Computed values

r²SCAN predicts that MnTeF [P3m1, trigonal] (remark: not the ground state) has an electronic DOS in a window of about ±0.2 eV centered on the Fermi energy of 0.264 states/eV per atom, a mean Fermi velocity ⟨v_F⟩ of 7.085 10⁵ m/s, a spin polarization near the Fermi level of 28.70 % and a highest spin magnetic moment among all atomic sites of 4.265 Bohr magnetons.
r2SCAN+rVV10 gives HfTaS3Se [P3m1, trigonal] an electronic DOS in a window of about ±0.2 eV centered on the Fermi energy of 0.361 states/eV per atom.
PBEsol gives MgPd2Ga [P4/mmm, tetragonal] an electronic DOS in a window of about ±0.2 eV centered on the Fermi energy of 0.452 states/eV per atom, a mean Fermi velocity ⟨v_F⟩ of 6.166 10⁵ m/s, a VRH shear modulus G of 39.38 GPa, a Young's modulus E in the Hill approximation of 107.8 GPa, an elastic stiffness coefficient c11 of 193.4 GPa and an elastic stiffness coefficient c12 of 88.56 GPa.
HSE06 predicts that Co2NbSi2 [I4/mmm, tetragonal] (at the lattice parameters of Co2HfSi2) has an electronic DOS in a window of about ±0.2 eV centered on the Fermi energy of 0.356 states/eV per atom.